monoclinic Ge6SSe4Te (Cm), at 4.5 GPa by DFT (r2SCAN) → volume 21.6 Å³/atom